Formula & Space group & System & Method & Result \\
\hline
hexagonal SrMg$_{2}$As$_{2}$ & P6$_{3}$/mmc & - & r2SCAN meta-GGA & G-modulus 35 GPa; elastic modulus (E) 85 GPa \\
Cu2ZrSiS5 & C2 & - & r2SCAN meta-GGA & net magnetic moment μ 0.00 Bohr magnetons per atom \\
Ba4Ge3Bi & Amm2 & (001) surface & r2SCAN meta-GGA & non-dissociative NH$_{3}$ adsorption energy with the r2SCAN functional -0.60 eV \\
hexagonal HfMo$_{2}$O$_{8}$ (hafnium molybdate) & P6$_{3}$/m & - & r2SCAN meta-GGA & theoretical band gap 4.02 eV \\